At the vdW-DF2 level, ZnPSe3 (R-3) shows an energy of formation of -0.25 eV per atom.
According to r2SCAN, Ge$_7$Si (R3m, #160) has a lowest optical phonon at the zone centre (negative if imaginary) of 55.75 cm⁻¹.
According to LDA, B$_7$P$_2$As$_3$Sb$_2$ (R3m, #160) (+2.4% (11-20) biaxial strain) has a calculated smallest direct gap of 1.119 eV.
Experimentally, Fe3N (P6322) has a saturation moment per atom of 1.49 μB (ε, 298 K). At the PBEsol level, ε-Fe$_3$N shows a net moment of 1.43 μB per atom.
At the r2SCAN level, HfAl$_2$ (P6/mmm, #191) shows a volume of 17.4 Å³ per atom.
According to MS0, CdAgScTe3 (P1) has a calculated band gap of 1.40 eV.
At the LDA level, Sr$_2$AuAs (Fm-3m, #225) (at the lattice parameters of Ba$_2$AuAs) (remark: without LO-TO splitting) shows a top optical phonon of 108 cm⁻¹.
According to SevenNet-l3i5 (machine-learned potential), TiIrCoAl (F-43m) (at 4 GPa) (remark: without LO-TO splitting) has a top optical phonon of 265 cm⁻¹.
At the PBEsol level, K$_2$TeBr$_4$I$_2$ (I4/m, #87) (-3% (001) biaxial strain) shows an energy relative to the unstrained cell of 3.416 meV/atom and a mean in-plane stress, positive in tension of -0.578 GPa.
According to PET-OMat-S (machine-learned potential), Co$_7$Ga (Fm-3m, #225) has a longitudinal speed of sound in a polycrystal of 5.459 km/s, a transverse speed of sound in a polycrystal of 2.885 km/s and an elastic Debye temperature of 429.2 K.
According to PBEsol, TiNb$_3$Pd$_8$ (Immm, #71) (remark: doubtful: the cell and its end members may not have kept one structure) has an energy of mixing from NbPd2 and TiPd2 in the I4/mmm structure of -7.523 meV/atom.
At the SCAN0 level, ScIn2N3 (Imm2) shows a calculated band gap of 2.95 eV.
At the vdW-DF2 level, RbInSe (Cmcm) (remark: without LO-TO splitting) shows a top optical phonon of 157 cm⁻¹.
At the PBEsol level, HfVGe (P4/nmm, #129) shows a volume of 16.1 Å³ per atom.
According to HSE06, Pt$_5$Cu (P-62m, #189) has a calculated band gap of 0.00 eV.
According to HSE06, Hf$_2$WPd (P4/mmm, #123) (under uniaxial strain of +4.5% in the [110] direction) has a lowest optical phonon at the zone centre (negative if imaginary) of 76.37 cm⁻¹.
According to PBEsol, RbLiBr$_2$ (Immm, #71) (remark: without LO-TO splitting) has a top optical phonon of 371 cm⁻¹.
According to r2SCAN, Sr$_3$CaRh$_6$Mg$_2$ (R3m, #160) has a highest zone-centre vibration of the computed cell of 310.5 cm⁻¹ and an energy of mixing from Ca2Rh3Mg and Sr2Rh3Mg in the R-3m structure of 5.169 meV/atom.
According to HSE06, NaSe (C2/m, #12) (at the lattice parameters of NaS) has a mean distance to the nearest neighbour of 2.607 Å and a mean distance from the Se site to its first shell of neighbours of 2.369 Å.
According to PBEsol, Li$_2$ZrP$_2$ (P-3m1, #164) has an energy of formation of -0.97 eV per atom.
According to r2SCAN, CaMg$_2$Pt$_3$ (P4/mmm, #123) (remark: without LO-TO splitting) has a top optical phonon of 321 cm⁻¹.
At the r2SCAN level, Sn$_3$PbSi (R3m, #160) (at the lattice parameters of Sn$_3$GeSi) shows a lowest optical phonon at the zone centre (negative if imaginary) of 11.85 cm⁻¹.
At the PBEsol+DMFT level, Co$_4$GaAl$_3$ (Pmmm, #47) shows a calculated band gap of 0.00 eV.
At the HSE06 level, C1 Hf3 Mo1 N3 (No. 38) shows an energy of formation of -1.27 eV per atom.